Compound & Space group & Case & Functional & Computed electronic band gap [eV] \\
\hline
rhombohedral KNbO3 & R3m & +1% uniaxial deformation along [0001] & WC & 2.19 \\